Within r²SCAN+U, SrGeMoO5 (#15) is found to have a calculated bandgap energy of 1.02 eV.
Within HSE06, KAgMnBr4 (#11) is found to have a calculated bandgap energy of 3.88 eV.
(PCl4)(ICl2) (#113) was studied in HSE06, where its calculated bandgap energy equals 3.27 eV.
RbSbS2 (#2) was studied in HSE06, where its calculated bandgap energy equals 2.69 eV.
NH4VBP2O8(OH) (#14) was studied in r²SCAN+U, where its calculated bandgap energy equals 1.75 eV.
Tl2GaVCl6 (P-1) was studied in HSE06, where its calculated bandgap energy equals 2.07 eV.
Within r²SCAN, ordered YMg0.8Zn0.2 (#123) is found to have a calculated bandgap energy of 0.00 eV.
Within HSE06, Sr5PbS6 (C2/m) is found to have a calculated bandgap energy of 3.38 eV.
TlCu2Br2Cl (#63) was studied in r²SCAN+rVV10, where its calculated bandgap energy equals 2.05 eV.
TaNiRhCu (#119) was studied in r²SCAN, where its calculated bandgap energy equals 0.00 eV.
Within r²SCAN+U, Mn2CrTaO6 (#146) is found to have a calculated bandgap energy of 2.77 eV.
SrPbMnCl6 (#163) was studied in HSE06, where its calculated bandgap energy equals 4.68 eV.
Within HSE06, ZnCr2(PO4)2 (#15) is found to have a calculated bandgap energy of 3.41 eV.
Within HSE06, Tl3Hg2Cl7 (#139) is found to have a calculated bandgap energy of 1.61 eV.
Within HSE06, BaFeAsO (#129) is found to have a calculated bandgap energy of 0.00 eV.
6H hexagonal perovskite RbMgCl3 was studied in HSE06, where its calculated bandgap energy equals 6.32 eV.